Simulation summary

crystal & case & functional & remark & molecular ΔE$_{ads}$ (negative for binding) [eV] \\
\hline
amorphous SiO2 with 4.1 OH per nm² & ZrCl4 adsorbed on a full inhibitor layer of (dimethylamino)trimethylsilane (bound by SiMe3(NMe2) + H* → SiC3H9* + C2H7N; 2.8 per nm²), 1.45 nm² cell & r²SCAN+rVV10 & not checked against measurements; one patch of a glass that a learned potential made; the slab has a lower form & -0.56 \\